DFT results

[r²SCAN+rVV10] zinc- and silicon-codoped wurtzite AlN, with 16.7% and 16.7% of cation sites occupied, respectively, (0001) film, -1% biaxial strain, Al32Zn8Si8N48 SQS cell, homogeneous polarization switching via the h-BN-like structure: mean travel of the anions relative to the cations = 1.240 Å, effective charge of an anion over its travel = -2.94 e
[r²SCAN+rVV10] bare anatase TiO2(101), band of the Ti-O stretch of O bonded to Hf and two Ti (mixed with the symmetric Hf-O stretch of O bonded to Hf and two Ti; one mode per cell) at the reacting site after the step HfCl4 → HfCl3* + Cl*, 1.2 nm² cell (remark: the product may have lower forms): mean length of the stretching bonds = 1.899 Å, Cartesian force constant between the bond's two atoms (along the bond) = 7.0 eV/Å², share of the named motion in the band = 42 %
[r²SCAN+rVV10] single Ag atom adsorbed on clean NiAl(110) (remark: this method missed its lab check on metal adatoms): adsorption energy from the free atom (negative if bound) = -2.846 eV
[HSE06] Si on Hf's site near the interface of monoclinic HfO2(001) on amorphous SiO2, 3.9 Å into the monoclinic HfO2 from interface 1, at a site bonded to 7 O (remark: one site in one model; a metastable level; this method missed its lab check): transition level above valence band of amorphous SiO2 (-1/-2) = 5.42 eV, transition level below conduction band of amorphous SiO2 (-1/-2) = 2.06 eV
[ωB97M-V//ωB97X-D3(BJ)] gas-phase ion-pair formation e⁻ + TePhCl → TePh⁺ + Cl⁻ + e⁻ (remark: not checked against measurements): thermochemical threshold energy at 0 K = 6.94 eV
[harmonic transition-state theory on r²SCAN+rVV10//rev-vdW-DF2] reaction Ru(tmm)(CO)3* → Ru(CH2C(CH)CH2)(CO)3* + H* on Ru(10-15) precovered with 8.9 NH per nm², 1.69 nm² cell, tmm: trimethylenemethane (remark: the same calculation in rev-vdW-DF2 missed its lab check on clean surfaces' barriers; may be too fast, as any rise to the separated fragments isn't counted): log10 of the forward rate constant in s⁻¹ (200 °C) = 2.3, log10 of the forward rate constant in s⁻¹ (300 °C) = 4.2, log10 of the forward rate constant in s⁻¹ (400 °C) = 5.5, log10 of the reaction probability per collision from the gas (300 °C, if the layer doesn't block it) = 0.0
[r²SCAN] amorphous indium zinc oxide with an atomic In:Zn ratio of 1:3, Zn atom (bonded to 4 O; 2.58 Å from the defect) at interstitial H (charge +1; as a hydroxyl; nearest metals Zn at 2.4 Å, Zn at 2.4 Å, Zn at 2.6 Å, Zn at 2.6 Å and In at 2.6 Å) (remark: not checked against measurements; a learned potential made the glass; without the cell's charged background, about 0.2 eV higher per unit of positive charge; with the core hole its sign may differ): initial-state Zn 1s binding-energy shift (relative to its element's mean in the defect-free film) = 0.17 eV, initial-state Zn 1s binding-energy shift (relative to the same atom without the defect) = 0.01 eV
[r²SCAN+rVV10] polar orthorhombic (Pca21) Hf0.75Zr0.25O2 with Ge on 6.25% of the cation sites, stress-free, one quasi-random Hf23Zr7Ge2O64 cell: mean Bader charge of Ge = 2.52 e, mean Bader charge of Hf = 2.73 e, mean Bader charge of Zr = 2.69 e, mean Bader charge of O = -1.35 e
[RPBE on rescaled rev-vdW-DF2 geometries] adatom of chlorine on the (100)-oriented copper surface, Cl coverage 1.7 atoms/nm², lowest-energy site (remark: the same calculation in rev-vdW-DF2 missed its lab check on pure metals): adsorption energy (Cl taken from gaseous HCl minus ½ H2, negative if exothermic) = -0.83 eV
[harmonic transition-state theory on r²SCAN+rVV10//rev-vdW-DF2] the reaction SiH3CH3* → CH3* + SiH3* on Ru/Si-terminated CsCl-type RuSi(110) precovered with 7.2 Cl per nm², 0.97 nm² cell (remark: the same calculation in rev-vdW-DF2 missed its lab check on clean surfaces' barriers; the surface itself rearranges; the layer rearranges into a higher form than its reference, and a lower one may exist; the barrier may be too high, as the path starts above the reactants' lowest state): log10 of the backward rate constant in s⁻¹ (300 °C, per site at unit coverages) = 4.0
[PBEsol on HSE06 geometries] β-trisilicon tetranitride, Si-on-N antisite neighboring a Hf substitutional on Si (Si_N–Hf_Si), charge 0, spin 1/2, on the N site with 3 Si at a mean 1.74 Å, about C1 symmetry, nucleus: Hf with 4 N at 2.02 to 2.83 Å, part of the defect, 2.68 Å from the atom with the most spin: net spin on the atom (in its Voronoi cell) = 0.184 electrons
[ωB97M-V//r²SCAN+rVV10] α-AlF3 (11-20) surface, ligand transfer F* + SiCl4 → Cl* + SiFCl3, which hands Cl to a top Al atom (originally bonded to 5 F), simulation cell with a 1.39 nm² cross-section parallel to the surface (remark: not checked against measurements): energy of the most strongly bound state found (relative to the separated reactants) = -1.22 eV, reaction energy (from the most strongly bound state found to the separated products) = 0.94 eV
[B2GP-PLYP-D3(BJ)//ωB97X-D3(BJ)] gas-phase dissociative ionization e⁻ + HfH(NMe2)2 → HfH(NMe2) + NMe2⁺ (rearranged) + 2 e⁻ (remark: not checked against measurements; the spin-orbit correction may lower a closed shell slightly too much): thermochemical threshold energy at 0 K = 9.81 eV
[PBEsol on HSE06 geometries] ferroelectric orthorhombic hafnium(IV) oxide, La substitutional on Hf (La_Hf), charge +2, spin 3/2, about C1 symmetry, nucleus: O with 1 O at 2.08 Å and 4 Hf at 2.20 to 2.32 Å, 6.33 Å from the atom with the most spin (remark: a lower, rearranged state exists; the ground state is unsure; the defect's images may have set the spin's place; the electron may be partly the host's own): isotropic ¹⁷O hyperfine coupling a = -15.3 MHz, axial ¹⁷O hyperfine coupling b (A∥ = a + 2b) = -18.4 MHz, quadrupole coupling eQVzz/h of ¹⁷O = -5.13 MHz, net spin on the atom (in its Voronoi cell) = 0.349 electrons
[PBEsol ΔSCF on r²SCAN+rVV10 geometries] bixbyite (Ia-3) Y2O3 with a hydroxylated (111) face carrying bridging OH at an areal density of 3.1 nm⁻², C atom (in C3H9Si; bonded to 3 H and Si; C-Si 1.87 Å; one of 2 alike) of reacted SiMe3Cl (split into C3H9Si (on O) and Cl (on Y)), θ = 0.52 nm⁻² (remark: not checked against measurements; other products may be lower): core-level C 1s binding-energy shift (relative to C bonded to 3 H and Si in gaseous SiMe3Cl) = -1.96 eV
[r²SCAN] amorphous 10:1:1 indium-gallium-zinc oxide, In atom (with a share of the trapped electrons; neighbours O at 2.05, 2.21, 2.36 and 2.43 Å; nearest metal Ga at 2.70 Å; 1.79 Å from the defect) at an O vacancy holding one H (charge -1; as H on metal; the missing O was bonded to 3 In and 1 Ga; nearest metals In at 1.8 Å, Ga at 1.9 Å, In at 2.4 Å, In at 2.8 Å and In at 3.4 Å) (remark: not checked against measurements; a learned potential made the glass; it may ionize in a larger cell; metals trap two of the electrons, and in HSE06 such forms are almost never as stable as charge +1; without the cell's charged background, about 0.2 eV higher per unit of positive charge; with the core hole its sign may differ): initial-state In 1s binding-energy shift (relative to its element's mean in the defect-free film) = 0.16 eV, initial-state In 1s binding-energy shift (relative to the same atom without the defect) = 0.25 eV
[PBEsol on HSE06 geometries] corundum (aluminum(III) oxide), Zn substitutional on Al neighboring a C substitutional on O (Zn_Al–C_O), charge +2, spin 1/2, about C1 symmetry, nucleus: O with 1 C at 1.42 Å and 3 Al at 1.90 to 2.16 Å, 1.42 Å from the atom with the most spin: isotropic ¹⁷O hyperfine coupling a = -3.72 MHz, axial ¹⁷O hyperfine coupling b (A∥ = a + 2b) = -13.6 MHz, quadrupole coupling eQVzz/h of ¹⁷O = -7.33 MHz, net spin on the atom (in its Voronoi cell) = 0.076 electrons
[HSE06 on r²SCAN geometries] amorphous 3:1:1 indium-gallium-zinc oxide, In atom (bonded to 6 O; to 5 O without the defect; 2.55 Å from the defect) at interstitial H (charge +1; as a hydroxyl; nearest metals In at 2.3 Å, In at 2.6 Å, In at 2.7 Å, In at 2.9 Å and In at 3.3 Å) (remark: such values missed their lab check, which had only other elements; a learned potential made the glass; includes a lasting rearrangement of the glass): quadrupole coupling C_Q of ¹¹⁵In = 197 MHz
[rev-vdW-DF2] MoO2Br2 on Si-terminated Mo3Si(110) with 3.7 preadsorbed N(CH3)2 per nm², 1.35 nm² of surface per periodic cell (remark: this method missed its lab check on clean surfaces; the layer rearranges into a higher form than its reference, and a lower one may exist; it may split as it lands; the search may have missed a lower arrangement of the layer): change in adsorption energy from the clean surface (positive if weaker) = 0.75 eV
[r²SCAN+rVV10] hydroxylated α-cristobalite SiO2(101) (4.9 OH/nm², single silanols), etch step (*O)3SiF + HF(g) → (*O)2SiF2 + *OH (HF breaking the Si-O back bond; biaxially strained by -2%), computational cell spanning 1.57 nm² in the surface plane: zero-point correction to the activation barrier (from the adsorbed state) = -0.07 eV, zero-point correction to the transition-state energy (relative to the separated reactants) = 0.01 eV, zero-point correction to the adsorption energy before reaction = 0.08 eV, zero-point correction to the reaction energy (from the separated reactants to the product) = 0.10 eV
[RPBE] niobium(III) nitride (NbN) (No. 225), uniaxial tension along [111] superimposed on a constant hydrostatic tensile stress of 2 GPa, other stress components relaxed, stress and strain relative to the hydrostatic state (remark: in r2SCAN the structure is unstable, or nearly so, even before it's strained): true tensile stress (at 45% tensile strain) = 85.7 GPa, true tensile stress (at 47.5% tensile strain) = 86.6 GPa, true tensile stress (at 50% tensile strain) = 86.9 GPa, true tensile stress (at 52.5% tensile strain) = 86.7 GPa, true tensile stress (at 55% tensile strain) = 86.0 GPa, true tensile stress (at 57.5% tensile strain) = 84.6 GPa
[r²SCAN] CuBe (No. 221), under [110] uniaxial tensile stress (remark: past the first instability in r2SCAN): stiffness of the softest long-wavelength acoustic wave (at 7.5% tensile strain) = 10.0 GPa, stiffness of the softest long-wavelength acoustic wave (at 12.5% tensile strain) = -19.0 GPa, stiffness of the softest long-wavelength acoustic wave (at 20% tensile strain) = -22.0 GPa
[HSE06 at r²SCAN's lattice] C (Fd-3m), interstitial C, charge +1, D2 but nearly D2d symmetry, local vibrational mode: the 2nd highest of 2: harmonic wavenumber = 1539 cm-1
[ωB97M-V/SMD//B3LYP-D4] Hf–O bond-breaking reaction of Hf(OH)3-OHf(OH)3 (HfO2 cluster model) in water with NH2OH as the O-nucleophile, 3 additional explicit water molecules, 1 M etchant, pathway in which the metal first binds the incoming group (remark: this method missed its lab check; the metal has fewer neighbors than in many solids, so may react far more easily than its film; the metal may hold too few waters; ωB97M-V's barriers on metals are below measured ones; forms with a further bridge, which can be much lower, were left out): Gibbs energy barrier at 25 °C (largest rise from the reactants or any minimum reached first) = 56.6 kJ/mol, log10 of the Eyring rate per bond in s⁻¹ (25 °C, 1 mol/L of etchant) = 2.9
[PBEsol ΔSCF on r²SCAN+rVV10 geometries] fluorinated wurtzite ZnO(10-10), with 11.9 F per nm², B atom (in B2H6; bonded to 4 H) of reacted B2H6 (rearranged), coverage 0.75 per nm² (remark: its lab check passed, but had no case like this; the surface is metastable, as it has a lower form; other products may be lower): core-level B 1s binding energy (from the vacuum level of the adsorbate-free surface, calibrated to one measured line) = 194.93 eV
[LAK on r²SCAN geometries] amorphous In-Ga-Zn oxide (In:Ga:Zn = 4:1:1), O atom (neighbours Ga at 1.85 Å (which has 4 O), Zn at 2.00 Å (5 O), In at 2.24 Å (5 O); 2.35 Å from the defect) at an O vacancy with one H 4.0 Å away (charge 0; as H on metal; the missing O was bonded to 3 In and 1 Ga; the metals nearest to the vacant site are In at 1.8 Å, In at 1.9 Å, In at 2.5 Å, In at 3.3 Å and In at 3.4 Å) (remark: not checked against measurements; a learned potential made the glass; it may ionize in a larger cell; this form is never the stable one in HSE06): isotropic ¹⁷O hyperfine coupling = -62.4 MHz, principal ¹⁷O hyperfine value (smallest in size) = -51.1 MHz, principal ¹⁷O hyperfine value (middle in size) = -51.3 MHz, principal ¹⁷O hyperfine value (largest in size) = -85.0 MHz
[HSE06-D3(BJ)//r²SCAN+rVV10] Ge(111) with every top Ge atom bearing a single H, etch step (*Ge)GeCl3 + Cl(g) → *Ge• + GeCl4(g) (Cl• breaking the last Ge-Ge back bond), simulation cell with a 1.25 nm² cross-section parallel to the surface (remark: not checked against measurements; its electronic state is in doubt): desorption energy of the gaseous product = 0.46 eV
[ωB97M-V/SMD//B3LYP-D4] intermediate in the aqueous oxidation of the Si-Si bond of SiH(SiH3)F-SiH3 (a cluster model of silicon) by H2O2 with HCl, 3 further explicit waters, etchant at 1 mol/L, its parts already together, multistep oxidation; at this point: adduct: Si-Si Wiberg bond order (bond to the leaving group) = 0.94, intrinsic atomic orbital charge on the central Si = 0.76 e, intrinsic atomic orbital charge on the leaving Si = 0.34 e, Si-O Wiberg bond order (new bond) = 0.34
[HSE06] B1 lead monosulfide, interstitial Mo atom (Mo_i): distance from the Mo atom to its nearest neighbour, S (charge +4) = 2.33 Å, distance from the Mo atom to its nearest neighbour, S (charge +3) = 2.42 Å, distance from the Mo atom to its nearest neighbour, S (charge +2) = 2.47 Å, distance from the Mo atom to its nearest neighbour, S (charge +1) = 2.48 Å
[HSE06] oxygen vacancy near the GeO2/Ge(111) interface, d = 1.4 Å from interface 1 into a-GeO2, local coordination 2 × Ge (remark: one site in one model; one charge is only metastable; not converged with the cell's size; this method missed its lab check; includes rebonding): mass-weighted displacement ΔQ between the charge states (+2/+1) = 13.7 amu^½ Å
[LAK on r²SCAN geometries] amorphous In-Zn oxide (In:Zn = 1:2), O atom (bonded to 1 In and 3 Zn; 3.36 Å from the defect) at an O vacancy with one H 2.9 Å away (charge -1; as H on metal; the missing O was bonded to 4 Zn; the metals nearest to the vacant site are Zn at 1.5 Å, Zn at 1.6 Å, Zn at 1.8 Å, Zn at 2.3 Å and Zn at 3.2 Å) (remark: such values missed their lab check; a learned potential made the glass; it may ionize in a larger cell; metals trap two of the electrons, and in HSE06 such forms are almost never as stable as charge +1): quadrupole coupling C_Q of ¹⁷O = -1.25 MHz
[r²SCAN] amorphous indium gallium oxide with an atomic In:Ga ratio of 2:1, O atom (bonded to 1 In and 2 Ga; 3.01 Å from the defect) at an O vacancy holding one H (charge -1; as H on metal; the missing O was bonded to 3 In and 1 Ga; nearest metals In at 1.9 Å, Ga at 2.1 Å, In at 2.1 Å, In at 2.6 Å and In at 3.3 Å) (remark: such values missed their lab check; a learned potential made the glass; the structure isn't a minimum in HSE06; it may ionize in a larger cell; metals trap two of the electrons, and in HSE06 such forms are almost never as stable as charge +1): quadrupole coupling C_Q of ¹⁷O = 6.25 MHz, field-gradient asymmetry η = 0.53